First-principles data

La6GeTe3S2 (space group C2/m) | PBEsol | bulk modulus B0 68 GPa
AgNbS3 (space group Cmcm) | PET-OMAD-S (machine-learned potential) | bulk modulus B0 92 GPa
Pb5GeSe6 (space group P-62m) | PBEsol | bulk modulus B0 51 GPa
Zr4SnPN2 (space group P-6m2) | PBEsol | bulk modulus B0 170 GPa
Ba2GaSn6 (space group Fm-3m) | PBEsol | bulk modulus B0 37 GPa
V2Se3 (space group Cm) | PBEsol | bulk modulus B0 74 GPa
YNb2B6 (space group P6/mmm) | PBEsol | bulk modulus B0 255 GPa
IrCo2Pt (space group P4/nmm) | PBEsol | bulk modulus B0 260 GPa
ScHf2Zr4 (space group R-3m) | PET-OMAD-S (machine-learned potential) | bulk modulus B0 83 GPa
Ti3TlC (space group Pm-3m) | r2SCAN | bulk modulus B0 157 GPa
Ti8Ta4CoNi3 (space group I4/mmm) | MACE-MPA-0 (machine-learned potential) | bulk modulus B0 154 GPa
ordered HgAl2.5In1.5Sb4Te (space group Pm) | PET-OMAD-S (machine-learned potential) | bulk modulus B0 45 GPa
LaCuZnGa2 (space group I-4m2) | PET-MAD-S 1.6 (machine-learned potential) | bulk modulus B0 80 GPa
SrNiGe3 (space group I4mm) | PBEsol | bulk modulus B0 85 GPa
Ba2MgBi2 (space group Cmc21) | PET-MAD-S 1.6 (machine-learned potential) | bulk modulus B0 24 GPa
CaIrGaAl (space group C2/m) | PET-OMAD-S (machine-learned potential) | bulk modulus B0 58 GPa
Ti2InS (space group R-3m) | HSE06 | bulk modulus B0 106 GPa
Zr3Ta3SiGe2 (space group P-6) | PET-OMAD-S (machine-learned potential) | bulk modulus B0 155 GPa
ordered PbSnSe0.5Te0.75S0.75 (space group C2/m) | PET-OMAD-S (machine-learned potential) | bulk modulus B0 48 GPa
CaLa2Ni2 (space group Cmmm) | MACE-MPA-0 (machine-learned potential) | bulk modulus B0 37 GPa
CoPtGe4 (space group R-3m) | PET-OMat-S (machine-learned potential) | bulk modulus B0 119 GPa
BaY2O4 (space group Fd-3m) | PBEsol | bulk modulus B0 113 GPa
ordered In0.4Ga0.6As0.8Sb0.2 (space group I-4m2) | PBEsol | bulk modulus B0 59 GPa
MgLa3Al (space group Cmcm) | PET-OMat-S (machine-learned potential) | bulk modulus B0 33 GPa